{"compound": "Cr2NiS4", "space_group": "I4_1/amd, no. 141", "method": "r²SCAN+rVV10", "net magnetization [μB/atom]": 0.6}
{"compound": "half-Heusler MnNiSb", "space_group": "F-43m, no. 216", "expt.": "saturation moment per atom = 1.28 μB (C1b)", "method": "DFT (PBE)", "net magnetization [μB/atom]": 1.3}